Computed values

r²SCAN-D4//ωB97X-D3(BJ) predicts that gaseous Co(OMe)2 (name: dimethoxocobalt) (remark: not checked against measurements; an electronic state is unsure) has a vertical electron detachment energy of the anion of 1.61 eV.